{"compound": "rock-salt zinc telluride", "method": "GGA-PBE", "average DOS within approximately ±0.2 eV of the Fermi level [states/eV per atom]": 0.510, "⟨vF⟩ [10⁵ m/s]": 6.232}
{"compound": "Sn2CGe", "space_group": "P-4m2, #115", "method": "PBE+D3(BJ)", "average DOS within approximately ±0.2 eV of the Fermi level [states/eV per atom]": 0.133, "polycrystalline shear modulus in the Voigt-Reuss-Hill approximation [GPa]": 40.26, "modulus of elasticity (Hill average) [GPa]": 101.2, "C11 [GPa]": 121.3, "C12 [GPa]": 37.05, "C13 [GPa]": 48.54}